Q: What does HSE06 on r2SCAN geometries give for a Zn atom (bonded to 4 O; 3.67 Å from the defect) at interstitial H (charge -1; as H on metal; nearest metals Zn at 1.7 Å, Ga at 1.7 Å, Zn at 2.7 Å, Ga at 3.2 Å and Ga at 3.2 Å) in amorphous InGaZnO4 (remark: such values missed their lab check; a learned potential made the glass; usually not the lowest form at this charge)?
A: The ⁶⁷Zn NMR quadrupolar coupling parameter C_Q is 35.2 MHz.